{"compound": "Nb6WPd", "space_group": "I4/mmm, no. 139", "method": "PBEsol", "electronic density of states near the Fermi level (within about 0.2 eV) [states/eV per atom]": 0.757, "G_VRH [GPa]": 67.52, "VRH Young's modulus [GPa]": 182.6, "elastic stiffness coefficient c11 [GPa]": 307.3, "elastic stiffness coefficient c12 [GPa]": 162.5, "elastic stiffness coefficient c13 [GPa]": 153.6}